PBEsol gives AlCu$_2$Ag in Pmmn a Debye temperature from elastic wave velocities of 321.2 K.

MACE-MPA-0 (machine-learned potential) gives MnFe3Co10 in Pm a cell volume per atom of 11.1 A^3/atom.

rev-vdW-DF2 predicts that PdGeSe$_3$ in C2/m has an optical transition energy (median) of 2.680 eV and a reciprocal of the direction-averaged inverse hole effective mass of 1.227 m₀.

PET-OMAD-S (machine-learned potential) gives Au2Cu3Al2 in C2/m a cell volume per atom of 13.9 A^3/atom.

r2SCAN predicts that a (101)-oriented surface of Zn$_4$Sc$_5$Mg in P4/mmm (9.7 Å thick) has a surface energy γ of 1.52 J/m2.

TM gives PdPtLa$_2$AsP in Cm an average DOS within approximately ±0.4 eV of the Fermi level of 0.414 states/eV per atom.

BEEF-vdW predicts that a neutral N vacancy defect in VRbN$_2$ in Fd$\bar{3}$m (32-atom host supercell, chemical potentials taken from the elemental phases) has a formation energy of 2.46 eV.

HSE06+D3(BJ) predicts that Zn at the Sb position (next to 3 Se and 3 Te) in Sb$_2$Se$_2$Te in R3m (1-in-14 replacement) has a computed largest eigenvalue gap in the neighborhood of the Fermi level of 0.524 eV and a computed electronic gap between occupied and empty levels of 0.000 eV.

HSE06 predicts that the (100) surface of UCuPO in P4/nmm (7.4 Å film) has a largest on-site spin moment of 1.715 μ_B.

PBEsol+D3(BJ) gives Ge at the Al position in Al$_2$SrSe$_4$ in Cccm (1-in-16 replacement) (remark: doubtful: it includes the strain energy of another functional's geometry) an energy of substitution of 2.30 eV.

PBEsol gives Mg at the Sc position (site 1 of 3) in ZrSc$_3$Ge$_2$C$_2$ in P3m1 (1-in-12 replacement) an average DOS within approximately ±0.4 eV of the Fermi level of 0.327 states/eV per atom.

HSE06+D3(BJ) predicts that neutral interstitial Nb in ReMo$_2$NbS$_8$ in Imm2 (24-atom host supercell, chemical potentials taken from the elemental phases) (remark: doubtful: it includes the strain energy of another functional's geometry) has a formation energy of -0.19 eV.

r2SCAN gives a (101)-oriented surface of OsRb$_2$O$_4$ in I$\bar{4}$2m (15.2 Å thick) a CBM depth below vacuum of 2.71 eV.

r2SCAN gives CuAuZr in I4mm an average DOS within approximately ±0.2 eV of the Fermi level of 0.526 states/eV per atom and a mean Fermi velocity ⟨v$_F$⟩ of 2.302 10⁵ m/s.

PBEsol predicts that Zn2Y3InGe2N8 in C2 has a reciprocal of the direction-averaged inverse hole effective mass of 2.646 m₀, an optical transition energy (median) of 5.446 eV and a ZnY$_2$GeN$_4$–ZnIn$_2$GeN$_4$ mixing energy (I$\bar{4}$2m endmembers as reference) of -3.595 meV atom⁻¹.

r2SCAN+SOC predicts that S substituting for P in Mo5B2P in Fmmm (1 in 4) (remark: doubtful: it includes the strain energy of another functional's geometry) has an energy of substitution of 1.44 eV.

vdW-DF2 gives the (11-20) surface of rock-salt SnTe in Fm-3m (13.3 Å film) a CBM depth below vacuum of 4.34 eV. Experimentally, SnTe (cubic, Fm-3m) has an electron affinity of 4.5 eV (298 K).

mBEEF predicts that neutral interstitial N in niobium(III) nitride (NbN) in P$\bar{6}$2m (36-atom host supercell) has an average DOS within approximately ±0.4 eV of the Fermi level of 0.104 states/eV per atom.

BEEF-vdW gives Pd$_{12}$WV$_2$ in I4/m a ΔH$_f$ of -0.13 eV atom⁻¹.

LDA predicts that a neutral Au-on-S antisite (3-fold site) in AuV$_2$S$_4$ in Imm2 (35-atom host supercell, chemical potentials taken from the elemental phases) (remark: doubtful: it includes the strain energy of another functional's geometry) has a formation energy of 2.75 eV.

r2SCAN+rVV10 gives a (11$\bar{2}$0)-oriented surface of chromium dinitride (CrN$_2$) in P$\bar{6}$m2 (5.4 Å thick) (remark: doubtful) a largest on-site spin moment of 2.533 μ_B.

PBEsol+D3(BJ) predicts that the (100) surface of Rb2GeClBr3 in Immm (7.8 Å film) (remark: doubtful: it includes the strain energy of another functional's geometry) has a surface energy γ of 0.33 J/m2.

r2SCAN predicts that a neutral Sr vacancy defect in ZnNiIrSr in R3m (32-atom host supercell) has an average displacement of first-nearest-neighbor atoms away from the defect site of -0.045 Å and a largest atomic shift in the host crystal of 1.028 Å.

PBEsol predicts that a neutral C vacancy (site 1 of 2) in Zr6C3N2 in C2/m (33-atom cell) has an average DOS within approximately ±0.4 eV of the Fermi level of 0.373 states/eV per atom.